Calculated properties

(131)-oriented TaPd5 surface in Cmmm, no. 65 | r²SCAN | electron work function: 4.9 eV
(01-13)-oriented LaScCu2Si2 surface in P-3m1, no. 164 | r²SCAN | electron work function: 3.3 eV